DFT results

Task: estimate the mBEEF result for the (1 1 0) face of ScRu$_2$Bi (Fm$\bar{3}$m) (9.1 Å slab).
Answer: work function Φ 4.07 eV

Task: estimate the r²SCAN result for MgCu$_2$SiTeS$_3$ (Pmn2$_1$) (remark: doubtful).
Answer: hole effective mass (harmonic mean over directions) 0.840 m0

Task: estimate the r²SCAN result for $\mathrm{Bi_{Sn}}$ in SrSnO$_3$ (Cmcm) (1-in-6 replacement).
Answer: substitutional energy 2.95 eV

Task: estimate the r²SCAN result for $\mathrm{V_{Ni}}$[0] in Ba$_2$NiO$_4$ (I4/mmm) (35-atom host supercell, chemical potentials taken from the elemental phases).
Answer: formation energy E$_f$ 4.26 eV

Task: estimate the r2SCAN+SOC result for the (1 1 0) face of Ca$_2$Ag (Pnma) (5.3 Å slab).
Answer: work function Φ 2.80 eV

Task: estimate the HSE06 result for the (0 0 1) face of HfTa$_4$C$_5$ (I4/m) (8.9 Å slab).
Answer: calculated energy band gap 0.00 eV

Task: estimate the HSE06 result for the (010) surface of OsTe2 (Pnnm) (16.0 Å film).
Answer: calculated energy band gap 0.28 eV

Q: What does PBEsol give for $\mathrm{V_{W}}$[0] (site 4 of 4) in W$_7$MoN$_8$ (P2) (supercell of 32 atoms)?
A: The DOS within ~0.4 eV of E$_F$ is 0.441 states/eV per atom.